HSE06-D3(BJ)//r²SCAN+rVV10 predicts that the reaction O-H* + Ru(dmpd)2 → O-Ru(dmpd)* + Hdmpd (Ru(dmpd)2 = bis(2,4-dimethylpentadienyl)ruthenium) on non-crystalline TiO2 with 4.1 surface OH groups per square nanometer (1.46 nm² cell) (remark: not checked against measurements; one patch of a glass that a learned potential made) has a reaction energy before product desorption, relative to the separated reactants of -1.48 eV, an energy of the separated products relative to the separated reactants of 0.42 eV and a product desorption energy of 1.89 eV.
RPBE//rev-vdW-DF2 gives the reaction H2O* + I* → HI* + OH* on Al-terminated θ-CuAl2(001) (remark: not checked against measurements) a reaction energy with each species adsorbed separately of 0.53 eV.
rev-vdW-DF2//r²SCAN+rVV10 predicts that the reaction O-H* + HfCl4 → O-HfCl3* + HCl (first ligand exchange) on non-crystalline Ta2O5 bearing 4.7 surface OH groups per nm² (1.27 nm² cell) (remark: not checked against measurements; one patch of a glass that a learned potential made; other bonds change too) has an energy of the separated products relative to the separated reactants of -1.30 eV and a desorption energy E_des of the gaseous product of 0.30 eV.
r²SCAN+rVV10 predicts that the reaction O-H* + HfCp(NMe2)3 → O-Hf(C5H5)(NMe2)2* + HNMe2 (HfCp(NMe2)3 = (cyclopentadienyl)tris(dimethylamido)hafnium) on β-Si3N4(0001) surface with OH and NH densities of 6.0 and 6.0 nm⁻², respectively (1.50 nm² cell) (remark: not checked against measurements; the slab has a lower form) has an energy of the separated products relative to the separated reactants of -1.55 eV.
rev-vdW-DF2 predicts that the reaction EtCpH* → (EtCp)* + H* on Si-terminated IrSi(011) (axes b < a < c) (EtCpH: 1-ethylcyclopentadiene) (remark: not checked against measurements) has a reaction energy with each species adsorbed separately of 0.31 eV.
rev-vdW-DF2 predicts that CH2CCHCCH* → CHCCHCCH* + H* on Al/Co-terminated CoAl(110) (remark: not checked against measurements) has a reaction energy with each species adsorbed separately of -0.40 eV.
r²SCAN+rVV10 gives the reaction O-H* + AsH3 → O-AsH2* + H2 on amorphous Si2N2O with 1.7 NH2, 3.4 OH and 3.4 NH per nm² (1.18 nm² cell) (remark: not checked against measurements; its edge-sharing tetrahedra may be unusually reactive; one patch of a glass that a learned potential made; the slab has a lower form) a reaction energy before product desorption, relative to the separated reactants of 0.36 eV, an energy of the separated products relative to the separated reactants of 0.40 eV, an E(separated products) − E(separated reactants), with the surface annealed of 0.29 eV and a product desorption energy of 0.04 eV.
HSE06-D3(BJ)//r²SCAN+rVV10 gives the etch step (*Ge)3GeCl + H(g) → (*Ge)2GeHCl + *Ge• (H• breaking the Ge-Ge back bond) on Ge(111):Cl with one Cl per top Ge (1.25 nm² cell) (remark: not checked against measurements; its electronic state is in doubt) an energy of the product relative to the separated reactants of -0.60 eV.
optB88-vdW//rev-vdW-DF2 predicts that the decomposition of surface-bound BHCl to surface-bound BCl and hydrogen adatom on Mo(110) (remark: not checked against measurements) has a reaction energy with each species adsorbed separately of -0.13 eV.
RPBE//rev-vdW-DF2 gives the reaction Co(Me-amd)* + H* → Co* + HMe-amd* on Co(0001) (HMe-amd: N,N'-dimethylacetamidine, Me-amd: N,N'-dimethylacetamidinate) (remark: this method puts whole depositions too far uphill) a reaction energy with each species adsorbed separately of 0.56 eV.
rev-vdW-DF2 predicts that Ru(10-11): Ru(CH3C(CH)C(CH2)CH3)(CO)3* -> Ru(CO)3* + CH3C(CH)C(CH2)CH3* (remark: this method puts whole depositions too far uphill; a ligand is bound by another atom than usual) has a reaction energy with each species adsorbed separately of -0.28 eV.
r²SCAN+rVV10//rev-vdW-DF2 gives dissociation of adsorbed W(OH) into W* and OH* on W(110) (remark: this method puts whole depositions too far uphill) a reaction energy with each species adsorbed separately of 0.10 eV.